rev-vdW-DF2 gives Ti(NH3)F adsorbed on N/Ti-terminated TiN(100) a total net Bader charge summed over the adsorbate atoms of 0.34 e, a ΔΦ (after minus before adsorption) at one adsorbate per 1.07 nm² of -0.63 eV and a top harmonic vibrational frequency of the adsorbed species of 3364 cm^-1.

rev-vdW-DF2 gives Ti(N(CH3)2)2Cl adsorbed on Si-terminated C54-TiSi2(111) (remark: some starts fell apart, so it may be short-lived) a total net Bader charge summed over the adsorbate atoms of -0.55 e, a ΔΦ (after minus before adsorption) at one adsorbate per 1.36 nm² of -0.57 eV and a top harmonic vibrational frequency of the adsorbed species of 3027 cm^-1.